First-principles data

C14H24FeKN8 [I4/m] | r2SCAN+rVV10 | net spin moment: 0.02 μ_B/atom
PbCuF5 [C2/c] | DFT-r2SCAN | net spin moment: 0.00 μ_B/atom
Mn4HfB2 [Cmmm] | DFT-r2SCAN | net spin moment: 0.00 μ_B/atom
ZnNi15Ge4 [P4/mmm] | DFT-r2SCAN | net spin moment: 0.13 μ_B/atom